Calculated properties

| Formula | System | Method | Remark | ¹⁹⁷Au hyperfine A-tensor eigenvalue closest to zero [MHz] | Intermediate-magnitude principal value of the ¹⁹⁷Au hyperfine tensor [MHz] | Largest-magnitude principal value of the ¹⁹⁷Au hyperfine tensor [MHz] | ¹⁹⁷Au isotropic hyperfine constant, core-polarization contribution [MHz] |
|---|---|---|---|---|---|---|---|
| Si | Au–Li complex (Au_Si–Liᵢ), charge +1, spin 3/2, about C3v symmetry, nucleus: Au with 4 Si at 2.42 to 2.47 Å and 1 Li at 2.47 Å, part of the defect and with the most spin | HSE | transition-metal guests' couplings missed their lab check; the ground state is unsure; the orbital term is left out, and may be large | -27.7 | -29.3 | -29.3 | -3.34 |